Simulation summary

## NaAuIn3Pb in Cmcm, H_i defect
DFT-r2SCAN results
binding energy of one added H atom: -0.73 eV
volume that one added H atom takes up: 10.1 Å³
change of the cell's net moment with one H atom added: 0.00 μB

## ZnWN2 in P6_3/mmc, H_i defect
DFT-r2SCAN results
remark: may include the filling of a band
binding energy of one added H atom: -1.70 eV

## tetragonal tungsten monoboride, H_i defect
revTPSS results
remark: in a cell of 32 atoms
binding energy of one added H atom: -1.82 eV
volume that one added H atom takes up: 2.8 Å³

## Ir8Zn4GaSi3 in I4/mmm, H_i defect
DFT-r2SCAN results
binding energy of one added H atom: -1.47 eV
volume that one added H atom takes up: 4.7 Å³
change of the cell's net moment with one H atom added: 0.00 μB

## YScMg14 in Amm2, H_i defect
DFT-r2SCAN results
binding energy of one added H atom: 0.48 eV
volume that one added H atom takes up: 1.6 Å³
change of the cell's net moment with one H atom added: 0.00 μB

## Ti5N6 in Cmcm, H_i defect
DFT-r2SCAN results
binding energy of one added H atom: -0.51 eV
volume that one added H atom takes up: 2.4 Å³
change of the cell's net moment with one H atom added: 0.00 μB

## Pr2Pt2In in P4/mbm, H_i defect
DFT-r2SCAN results
remark: 4f moments left out
binding energy of one added H atom: 0.01 eV
volume that one added H atom takes up: -0.2 Å³
change of the cell's net moment with one H atom added: 0.00 μB

## chalcopyrite BeSiP2, H_i defect
r2SCAN+rVV10 results
remark: may include the filling of a band
binding energy of one added H atom: -1.87 eV